DFT results

CpH adsorbed on bare Cu(111), coverage 1.14 × 10¹⁴ cm⁻², molecular state | rev-vdW-DF2 | shortest bond from adsorbate C to surface Cu: 2.27 Å